Crystal & System & Theory & Remark & Result \\
\hline
amorphous HfO$_2$ with 6.7×10¹⁴ OH/cm² & reaction O-H* + Hf(NEtMe)4 → O-Hf(NEtMe)3* + HNEtMe (Hf(NEtMe)4 = tetrakis(ethylmethylamido)hafnium) at a full inhibitor layer of aniline (bound by aniline + OH* → C6H6N* + H2O; 4.2 per nm²), less one molecule per cell,, 1.19 nm² periodic slab, gas held at 10 Pa & transition-state theory on HSE06-D3(BJ)//r2SCAN+rVV10 & not checked against measurements; a surface atom is drawn up, over an unknown barrier; an unconfirmed saddle; crowded by its periodic images; one patch of a glass that a learned potential made; with estimated vibrations & log10 of the net rate per site in s⁻¹ at 150 °C, for this reaction in the absence of competing ones -8.3; log10 of the net rate per site in s⁻¹ at 250 °C, for this reaction in the absence of competing ones -7.6; log10 of the net rate per site in s⁻¹ at 350 °C, for this reaction in the absence of competing ones -7.1 \\
native cobalt oxide, modelled as wurtzite CoO(0001) with 5.7 bridging OH/nm² & reaction Hf(NO3)4 → Hf(NO3)3* + NO3*, 1.40 nm² periodic slab, gas held at 10 Pa & transition-state theory on HSE06-D3(BJ)//r2SCAN+rVV10 & r2SCAN+rVV10 missed its lab check on sticking probabilities; a lower path may exist; includes a rearrangement of the surface; the adsorbed molecule has a nearly broken bond; the product can fall back, so it assumes a further step that takes 1 s & log10 of the net rate per site in s⁻¹ at 150 °C, for this reaction in the absence of competing ones 0.3; log10 of the net rate per site in s⁻¹ at 250 °C, for this reaction in the absence of competing ones 2.4; log10 of the net rate per site in s⁻¹ at 350 °C, for this reaction in the absence of competing ones 3.1; log10 of the net rate per site in s⁻¹ at 450 °C, for this reaction in the absence of competing ones 2.8 \\
amorphous Si$_2$N$_2$O with surface coverages of 1.7 nm⁻² for NH$_2$, 3.4 nm⁻² for OH and 3.4 nm⁻² for NH & reaction Mo(PhEt)2 → Mo(PhEt)* + PhEt (Mo(PhEt)2 = bis(ethylbenzene)molybdenum), 1.18 nm² periodic slab, gas held at 10 Pa & transition-state theory on rev-vdW-DF2//r2SCAN+rVV10 & this method missed its lab check on sticking probabilities; a lower path may exist; a spin crossing wasn't calculated; a structure isn't fully relaxed; crowded by its periodic images; its edge-sharing tetrahedra may be unusually reactive; its electronic state is in doubt; one patch of a glass that a learned potential made; the adsorbed product is no minimum; the products lie above the transition state; the saddle may be that of another motion; the slab has a lower form; with estimated vibrations & log10 of the net rate per site in s⁻¹ at 150 °C, for this reaction in the absence of competing ones -28.0; log10 of the net rate per site in s⁻¹ at 250 °C, for this reaction in the absence of competing ones -23.0; log10 of the net rate per site in s⁻¹ at 350 °C, for this reaction in the absence of competing ones -19.7; log10 of the net rate per site in s⁻¹ at 450 °C, for this reaction in the absence of competing ones -17.2 \\
clean (111) surface of copper & reaction Ir(MeCp)(chd) → C12H14Ir* + H* (by C-H scission; Ir(MeCp)(chd) = (1,3-cyclohexadiene)(methylcyclopentadienyl)iridium) at a full inhibitor layer of aniline (bound by aniline → C6H6N* + ½ H2; 5.4 per nm²), less one molecule per cell,, 1.48 nm² periodic slab, gas held at 10 Pa & transition-state theory on r2SCAN+rVV10 & not checked against measurements; assumes that the H is carried off; with estimated vibrations & log10 of the net rate per site in s⁻¹ at 150 °C, for this reaction in the absence of competing ones -24.6; log10 of the net rate per site in s⁻¹ at 250 °C, for this reaction in the absence of competing ones -20.1; log10 of the net rate per site in s⁻¹ at 350 °C, for this reaction in the absence of competing ones -17.0 \\
TiN(100) (clean surface) & reaction [C6H6N]* + Ru(EtCp)(NC4H4) → EtCp* + [C6H6N]Ru(NC4H4) (Ru(EtCp)(NC4H4) = (ethylcyclopentadienyl)(pyrrolyl)ruthenium) at a full inhibitor layer of aniline (bound by aniline → C6H6N* + ½ H2; 4.5 per nm²), 1.78 nm² periodic slab, gas held at 10 Pa & transition-state theory on rev-vdW-DF2//r2SCAN+rVV10 & not checked against measurements; from a constrained structure, not a true saddle; its electronic state is in doubt; the final products' energy is unknown; with estimated vibrations & log10 of the net rate per site in s⁻¹ at 150 °C, for this reaction in the absence of competing ones -75.3; log10 of the net rate per site in s⁻¹ at 250 °C, for this reaction in the absence of competing ones -61.1; log10 of the net rate per site in s⁻¹ at 350 °C, for this reaction in the absence of competing ones -51.4 \\
θ-TaN(0001), with a full layer of NH in the places of the next N & reaction Mo(CO)6 → Mo(CO)5* + CO, 0.89 nm² periodic slab, gas held at 10 Pa & transition-state theory on optB88-vdW//r2SCAN+rVV10 & r2SCAN+rVV10 missed its lab check on sticking probabilities; a product has no bond to the surface, and might desorb; a structure isn't fully relaxed; its electronic state is in doubt & log10 of the net rate per site in s⁻¹ at 150 °C, for this reaction in the absence of competing ones -8.6; log10 of the net rate per site in s⁻¹ at 250 °C, for this reaction in the absence of competing ones -6.7; log10 of the net rate per site in s⁻¹ at 350 °C, for this reaction in the absence of competing ones -5.4; log10 of the net rate per site in s⁻¹ at 450 °C, for this reaction in the absence of competing ones -4.5 \\
bare W(110) & reaction Mo(cht)(CO)3 → Mo(cht)(CO)2* + CO* (Mo(cht)(CO)3 = tricarbonyl(cycloheptatriene)molybdenum) at a full inhibitor layer of butanal (bound by butanal → C4H7O* + ½ H2; 4.0 per nm²), 1.48 nm² cell, gas at 10 Pa & transition-state theory on rev-vdW-DF2//r2SCAN+rVV10 & not checked against measurements; from a constrained structure, not a true saddle; the inhibitors move aside, over an unknown barrier; the product can fall back, so it assumes a further step that takes 1 s; with estimated vibrations & log10 of the net rate per site in s⁻¹ at 150 °C, for this reaction in the absence of competing ones -21.0; log10 of the net rate per site in s⁻¹ at 250 °C, for this reaction in the absence of competing ones -17.9; log10 of the net rate per site in s⁻¹ at 350 °C, for this reaction in the absence of competing ones -16.7 \\
clean (110) surface of molybdenum & reaction Ta(NtBu)(NMe2)3 → Ta(NtBu)(NMe2)2* + NMe2* (Ta(NtBu)(NMe2)3 = (tert-butylimido)tris(dimethylamido)tantalum) at a full inhibitor layer of (dimethylamino)trimethylsilane (bound by SiMe3(NMe2) → SiC5H14N* + ½ H2; 2.0 per nm²), less one molecule per cell,, 1.54 nm² periodic slab, gas held at 10 Pa & transition-state theory on r2SCAN+rVV10 & not checked against measurements; the product can fall back, so it assumes a further step that takes 1 s; with estimated vibrations & log10 of the net rate per site in s⁻¹ at 150 °C, for this reaction in the absence of competing ones -2.9; log10 of the net rate per site in s⁻¹ at 250 °C, for this reaction in the absence of competing ones -2.2; log10 of the net rate per site in s⁻¹ at 350 °C, for this reaction in the absence of competing ones -1.8 \\
amorphous MoO3 with 4.1 OH per nm² (a model of molybdenum's native oxide) & reaction Ru(EtCp)2 → C14H17Ru* + H* (by C-H scission, and then H2O leaves to the gas; Ru(EtCp)2 = bis(ethylcyclopentadienyl)ruthenium) at a full inhibitor layer of (dimethylamino)trimethylsilane (bound by SiMe3(NMe2) + H* → SiC3H9* + C2H7N; 2.7 per nm²), 1.46 nm² cell, gas at 10 Pa & transition-state theory on rev-vdW-DF2//r2SCAN+rVV10 & not checked against measurements; from a constrained structure, not a true saddle; its electronic state is in doubt; one patch of a glass that a learned potential made; with estimated vibrations & log10 of the net rate per site in s⁻¹ at 150 °C, for this reaction in the absence of competing ones -15.1; log10 of the net rate per site in s⁻¹ at 250 °C, for this reaction in the absence of competing ones -12.4; log10 of the net rate per site in s⁻¹ at 350 °C, for this reaction in the absence of competing ones -10.5 \\
ruthenium (0001) surface with an ordered (2×2) oxygen adlayer in hcp hollows at 1/4 monolayer coverage & reaction Ru(tmm)(CO)3 → C7H5O3Ru* + H* (by C-H scission, on the surface's metal atoms; Ru(tmm)(CO)3 = tricarbonyl(trimethylenemethane)ruthenium) at a full inhibitor layer of (dimethylamino)trimethylsilane (bound by SiMe3(NMe2) → SiC3H9* + C2H6N*; 1.1 per nm²), 1.76 nm² periodic slab, gas held at 10 Pa & transition-state theory on r2SCAN+rVV10 & not checked against measurements; assumes that the H is carried off; no path to this product was searched; the inhibitors move aside, over an unknown barrier; with estimated vibrations & log10 of the net rate per site in s⁻¹ at 150 °C, for this reaction in the absence of competing ones 4.2; log10 of the net rate per site in s⁻¹ at 250 °C, for this reaction in the absence of competing ones 4.2; log10 of the net rate per site in s⁻¹ at 350 °C, for this reaction in the absence of competing ones 4.1 \\
amorphous SiO$_2$ with 4.1×10¹⁴ OH/cm² & reaction O-H* + Al(iBu)3 → O-Al(iBu)2* + isobutane (Al(iBu)3 = triisobutylaluminium) at a full inhibitor layer of (dimethylamino)trimethylsilane (bound by SiMe3(NMe2) + H* → SiC3H9* + C2H7N; 2.8 per nm²), less one molecule per cell,, 1.45 nm² periodic slab, gas held at 10 Pa & transition-state theory on ωB97M-V//r2SCAN+rVV10 & not checked against measurements; one patch of a glass that a learned potential made; the slab has a lower form; with estimated vibrations & log10 of the net rate per site in s⁻¹ at 150 °C, for this reaction in the absence of competing ones 1.4; log10 of the net rate per site in s⁻¹ at 250 °C, for this reaction in the absence of competing ones 0.4; log10 of the net rate per site in s⁻¹ at 350 °C, for this reaction in the absence of competing ones -0.3 \\
hydroxylated w-ZnO(0001) with 5.6 bridging OH nm⁻² & reaction Ru(tmm)(CO)3 → Ru(tmm)(CO)2* + CO (Ru(tmm)(CO)3 = tricarbonyl(trimethylenemethane)ruthenium) at a full inhibitor layer of (dimethylamino)trimethylsilane (bound by SiMe3(NMe2) + H* → SiC3H9* + C2H7N; 2.8 per nm²), less one molecule per cell,, 1.44 nm² periodic slab, gas held at 10 Pa & transition-state theory on ωB97M-V//r2SCAN+rVV10 & not checked against measurements; from a constrained structure, not a true saddle; the polar slab has an unscreened field; with estimated vibrations & log10 of the net rate per site in s⁻¹ at 150 °C, for this reaction in the absence of competing ones -12.4; log10 of the net rate per site in s⁻¹ at 250 °C, for this reaction in the absence of competing ones -10.3; log10 of the net rate per site in s⁻¹ at 350 °C, for this reaction in the absence of competing ones -8.8 \\
amorphous Al$_2$O$_3$ bearing 7.2 fluorine atoms per square nanometer & reaction RuCp2 → Ru(C5H5)* + C5H5* (RuCp2 = bis(cyclopentadienyl)ruthenium), 1.11 nm² periodic slab, gas held at 10 Pa & transition-state theory on r2SCAN+rVV10 & this method missed its lab check on sticking probabilities; a lower path may exist; a structure isn't fully relaxed; one patch of a glass that a learned potential made; the product can fall back, so it assumes a further step that takes 1 s; the slab has a lower form & log10 of the net rate per site in s⁻¹ at 150 °C, for this reaction in the absence of competing ones -34.7; log10 of the net rate per site in s⁻¹ at 250 °C, for this reaction in the absence of competing ones -30.5; log10 of the net rate per site in s⁻¹ at 350 °C, for this reaction in the absence of competing ones -27.6; log10 of the net rate per site in s⁻¹ at 450 °C, for this reaction in the absence of competing ones -25.6 \\
β-Si$_3$N$_4$(0001) terminated with 6.0 Cl/nm² and 6.0 NH/nm² & reaction N-H* + HfCp(NMe2)3 → N-Hf(C5H5)(NMe2)2* + HNMe2 (HfCp(NMe2)3 = (cyclopentadienyl)tris(dimethylamido)hafnium), 1.50 nm² periodic slab, gas held at 10 Pa & transition-state theory on optB88-vdW//r2SCAN+rVV10 & r2SCAN+rVV10 missed its lab check on sticking probabilities; a higher saddle may lie on the way; an unconfirmed saddle; an upper limit; the final products' energy is unknown; the product isn't quite the equation's; with estimated vibrations & log10 of the net rate per site in s⁻¹ at 150 °C, for this reaction in the absence of competing ones -37.9; log10 of the net rate per site in s⁻¹ at 250 °C, for this reaction in the absence of competing ones -31.9; log10 of the net rate per site in s⁻¹ at 350 °C, for this reaction in the absence of competing ones -27.8; log10 of the net rate per site in s⁻¹ at 450 °C, for this reaction in the absence of competing ones -24.8 \\
disordered RuO2 layer on Ru(0001), with 3.8 OH per nm² (a model of ruthenium's native oxide), carrying the product of O-H* + MoO2Br2 → O-MoO2Br* + HBr & reaction MoO2Br* + H2 → MoHOBr(OH)*, 1.57 nm² periodic slab, gas held at 10 Pa & transition-state theory on optB88-vdW//r2SCAN+rVV10 & not checked against measurements; its electronic state is in doubt; one patch of a glass that a learned potential made; the product can fall back, so it assumes a further step that takes 1 s; with estimated vibrations & log10 of the net rate per site in s⁻¹ at 150 °C, for this reaction in the absence of competing ones -16.2; log10 of the net rate per site in s⁻¹ at 250 °C, for this reaction in the absence of competing ones -15.4; log10 of the net rate per site in s⁻¹ at 350 °C, for this reaction in the absence of competing ones -14.8; log10 of the net rate per site in s⁻¹ at 450 °C, for this reaction in the absence of competing ones -14.4 \\
hydroxylated ZrO$_2$($\bar{1}$11) in the monoclinic phase, with 4.5 bridging OH/nm² & reaction [C4H9S]* + Zr(NMe2)4 → NMe2* + [C4H9S]Zr(NMe2)3 (Zr(NMe2)4 = tetrakis(dimethylamido)zirconium) at a full inhibitor layer of butanethiol (bound by BuSH + OH* → C4H9S* + H2O; 3.0 per nm²), less one molecule per cell,, 1.33 nm² periodic slab, gas held at 10 Pa & transition-state theory on HSE06-D3(BJ)//r2SCAN+rVV10 & not checked against measurements; no saddle was found; the adsorbed product is only the whole precursor, with a bridging ligand; the products lie above the transition state; with estimated vibrations & log10 of the net rate per site in s⁻¹ at 150 °C, for this reaction in the absence of competing ones -3.4; log10 of the net rate per site in s⁻¹ at 250 °C, for this reaction in the absence of competing ones -2.1; log10 of the net rate per site in s⁻¹ at 350 °C, for this reaction in the absence of competing ones -1.2 \\